## Pb6Sb6S17 (space group P21212)
r2SCAN meta-GGA results
mean Bader charge (Pb): 1.13 e
mean Bader charge (Sb): 1.23 e
mean Bader charge (S): -0.83 e